compound	symmetry	system	theory	remark	energy of substitution [eV]
Ge9SiSn2	Cm	substitutional Pb on the Sn site (Pb_Sn) (next to 4 Ge), 1 in 4	DFT (r2SCAN)	-	0.59
Ir3W	Pm-3m	substitutional Mo on the W site (Mo_W), 1 in 8	vdW-DF2	doubtful: it includes the strain energy of another functional's geometry	-0.07
L12 Co3Ta	Pm-3m	substitutional Cr on the Ta site (Cr_Ta), 1 in 8	DFT (r2SCAN)	-	1.77
LaRh2Zn5	Immm	substitutional Ag on the Zn site (Ag_Zn) (9-fold site), 1 in 20	r2SCAN+SOC	doubtful: it includes the strain energy of another functional's geometry	0.56
As4Cu2Mg2Sr3	P-3m1	substitutional In on the Mg site (In_Mg), 1 in 8	r2SCAN+SOC	doubtful: it includes the strain energy of another functional's geometry	1.82
Cd2S3Zn	P6_3mc	substitutional Hg on the Zn site (Hg_Zn), 1 in 6	MACE-MPA-0 (machine-learned potential)	-	1.12
chalcopyrite CuBSe2	I-42d	Ge substituting for Cu, 1 in 10	GAM	doubtful: it includes the strain energy of another functional's geometry	2.54
Ag5Al7Y	C2	substitutional Ge on the Al site (Ge_Al) (next to 6 Ag, 7 Al and 1 Y), 1 in 14	DFT-PBEsol	-	0.21
Bi2IrLiO6	R3	substitutional Ge on the Bi site (Ge_Bi) (site 2 of 2), 1 in 6	r2SCAN+SOC	doubtful: it includes the strain energy of another functional's geometry	-0.52
NiWO4	P2/c	Sb substituting for W, 1 in 4	hybrid DFT (HSE06)	not the ground state	5.06
Ba3ZrTi2O9	Amm2	F substituting for O (next to 1 Ti), 1 in 18	DFT-PBEsol	doubtful	-0.28
SnTi3	Pm-3m	substitutional Mn on the Ti site (Mn_Ti), 1 in 24	BEEF-vdW	doubtful: it includes the strain energy of another functional's geometry	0.65
CoPt2	P-62m	substitutional Au on the Pt site (Au_Pt) (12-fold site), 1 in 18	DFT (r2SCAN)	-	0.57
half-Heusler GePtTi	-	substitutional Fe on the Ti site (Fe_Ti), 1 in 8	vdW-DF2	doubtful: it includes the strain energy of another functional's geometry	2.48
A15 Mo3Pt	Pm-3n	substitutional Fe on the Mo site (Fe_Mo), 1 in 24	MACE-MPA-0 (machine-learned potential)	-	0.24
Al4NiPt3Sr2	C222	substitutional Hf on the Sr site (Hf_Sr), 1 in 6	rev-vdW-DF2	-	1.05
MgCo2P2	I4/mmm	Ca substituting for Mg, 1 in 5	DFT-PBEsol	-	-1.08
ordered In0.5Ga0.5Se	Pmm2	substitutional Ge on the Ga site (Ge_Ga) (site 2 of 2), 1 in 8	rVV10	-	1.23
SnGe4Si	P1	Pb substituting for Sn (next to 2 Ge and 2 Si), 1 in 4	optPBE-vdW	doubtful: it includes the strain energy of another functional's geometry	0.68
AgO7P2Sc	C2	substitutional As on the P site (As_P), 1 in 6	hybrid DFT (HSE06)	doubtful: it includes the strain energy of another functional's geometry	3.93
Bi2SbScTe6	Pm	substitutional Se on the Te site (Se_Te) (site 1 of 6), 1 in 24	rVV10	-	-0.43
Hf5Si3	P63/mcm	Fe substituting for Si, 1 in 12	DFT-PBEsol	-	2.32
ordered W0.25Mo0.75S1.75Te0.25	Pm	substitutional Nb on the Mo site (Nb_Mo) (site 2 of 3), 1 in 12	N12	doubtful: it includes the strain energy of another functional's geometry	-0.25
chalcopyrite ZnGeP2	I-42d	Bi substituting for Ge, 1 in 16	DFT-PBEsol	doubtful	1.95
AgNCO	Cmcm	Fe substituting for Ag, 1 in 8	rVV10	-	0.62
SnTi2	P6_3/mmc	substitutional Zr on the Ti site (Zr_Ti) (14-fold site), 1 in 24	hybrid DFT (HSE06)	-	-0.22
infinite-layer CuO2Sr	P4/mmm	substitutional Ca on the Sr site (Ca_Sr), 1 in 8	r2SCAN+SOC	-	-0.16
Cd3HgS4	P-4m2	P substituting for S (next to 4 Cd), 1 in 16	DFT-PBEsol	-	2.26
AlPt3	I4/mcm	substitutional Mo on the Al site (Mo_Al), 1 in 8	TM	doubtful: it includes the strain energy of another functional's geometry	1.49
ordered Hf0.25Ti0.75MoC2	P-1	substitutional N on the C site (N_C) (site 2 of 3), 1 in 24	DFT (r2SCAN)	-	-1.45
Zn3Zr	P6_3/mmc	substitutional Nb on the Zr site (Nb_Zr), 1 in 6	r2SCAN+SOC	-	0.94
Zr3InN2	P63/mmc	P substituting for N, 1 in 12	DFT-PBEsol	-	2.19